First-principles data

compound & space group & theory & remark & enthalpy of mixing ΔH_mix from the R3m end members SnSiC2 and GeSiC2 [meV/atom] \\
\hline
ordered Sn0.25Ge0.25Si0.5C & Pm, No. 6 & AM05 & doubtful: it includes the strain energy of another functional's geometry & 21.28 \\